cubic Al16Li6Pt7 in Fm-3m, no. 225 by DFT-r2SCAN → net magnetic moment μ 0.00 Bohr magnetons per atom
cubic HLi3Ni in Pm-3m, no. 221 by DFT-r2SCAN → net magnetic moment μ 0.01 Bohr magnetons per atom
tetragonal N16Si11Ti in P-4, no. 81 by DFT-r2SCAN → net magnetic moment μ 0.00 Bohr magnetons per atom
KH in Fm-3m by DFT-r2SCAN → net magnetic moment μ 0.00 Bohr magnetons per atom